DFT results

Tl$_{2}$BiSbS$_{4}$ [Imma, No. 74] by r2SCAN+rVV10 -> calculated energy gap including spin-orbit interaction 0.00 eV
Hf$_{5}$Ga$_{3}$S [P6$_{3}$/mcm, No. 193] by DFT-r2SCAN -> number of electrons in occupied 5d states per Hf atom 3.0, mean energy of the filled hafnium 5d states measured from the Fermi level -2.32 eV, number of electrons in occupied 4s states per Ga atom 1.1, mean energy of the filled gallium 4s states measured from the Fermi level -6.72 eV, number of electrons in occupied 4p states per Ga atom 2.5, mean energy of the filled gallium 4p states measured from the Fermi level -2.34 eV
FeRhPt$_{3}$ [Cmcm, No. 63] by DFT-r2SCAN -> E$_{f}$ -0.23 eV atom⁻¹
ordered Cs$_{1.5}$Na$_{0.5}$ZnSn [Pm, No. 6] by DFT-r2SCAN -> calculated min. direct gap 0.42 eV, calculated energy gap including spin-orbit interaction 0.40 eV
Sr2BiI [R-3m] by r2SCAN shifted to the HSE06 gap with spin–orbit coupling -> refractive index for 589 nm light polarised normal to the c axis 2.85, refractive index at 589 nm for light polarized along c 3.07
Hf4SnC2P [P-6m2] by DFT-r2SCAN -> shortest Hf–C bond length 2.29 Å, shortest Hf–P bond length 2.62 Å, shortest Hf–Sn bond length 3.07 Å
RbAg$_{3}$Ca$_{4}$F$_{12}$ [Im$\bar{3}$, No. 204] by DFT-r2SCAN -> number of electrons in occupied 4p states per Rb atom 6.0, occupied Rb 4p band center relative to the valence band maximum -9.15 eV, number of electrons in occupied 4d states per Ag atom 9.9, occupied Ag 4d band center relative to the valence band maximum -1.11 eV, number of electrons in occupied 2p states per F atom 5.8, occupied F 2p band center relative to the valence band maximum -3.49 eV
ordered InAs$_{0.25}$P$_{0.75}$ [Amm2, No. 38] by GW (G0W0@r2SCAN) -> calculated min. direct gap 1.12 eV, quasi-particle pole strength at the valence band top 0.76, renormalisation factor Z at the conduction-band minimum 0.78, calculated energy gap including spin-orbit interaction 1.07 eV, calculated smallest direct gap including spin–orbit coupling (SOC) 1.07 eV
tetragonal UCs$_3$I$_6$ [P4$_2$/m, no. 84] by r2SCAN+U -> avg. Bader vol. (Cs) 42.4 Å³, avg. Bader vol. (U) 24.2 Å³, avg. Bader vol. (I) 57.1 Å³
YSc$_{2}$RhGa$_{3}$Ge$_{2}$ [Amm2, No. 38] by DFT-r2SCAN -> second-order elastic constant C$_{11}$ 202 GPa, second-order elastic constant C$_{12}$ 67.3 GPa, second-order elastic constant C$_{13}$ 72.9 GPa, second-order elastic constant C$_{22}$ 183 GPa, second-order elastic constant C$_{23}$ 55.8 GPa, second-order elastic constant C$_{33}$ 178 GPa
VNiPt [Pmmn, No. 59] by DFT-r2SCAN -> interband imaginary permittivity ε″ at 0.5 eV 41, interband imaginary permittivity ε″ at 0.75 eV 35, interband imaginary permittivity ε″ at 1 eV 32, interband imaginary permittivity ε″ at 1.25 eV 39, interband imaginary permittivity ε″ at 1.5 eV 38, interband imaginary permittivity ε″ at 2 eV 35
SrNi$_{2}$V$_{2}$O$_{8}$ [R$\bar{3}$, No. 148] by r2SCAN+U -> avg. Bader vol. (Sr) 17.6 Å³, avg. Bader vol. (Ni) 8.4 Å³, avg. Bader vol. (V) 7.3 Å³, avg. Bader vol. (O) 13.2 Å³